Ta$_3$Al$_2$SiC$_5$ (space group P1) by DFT (PBEsol) => density 9.427 g/cm³, average nearest-neighbor distance 2.051 angstrom, a 5.248 angstrom, b 5.267 angstrom, c lattice constant 5.295 angstrom, average nearest-neighbor distance around Si (CN = 3) 1.992 angstrom